B1 zinc selenide | r2SCAN | calculated density 6.38 g/cm³ | crystal binding energy relative to isolated atoms 2.53 eV/atom | DOS(E_F) 0.23 per eV per atom [measured: ZnSe (F-43m): density = 5.27 g/cm³ (Irtran 4), cohesive energy = 2.58 eV per atom (heats of formation)]
wolframite indium tantalate | r2SCAN | calculated density 8.23 g/cm³ | energy above the convex hull of competing phases -58 meV per atom | crystal binding energy relative to isolated atoms 6.25 eV/atom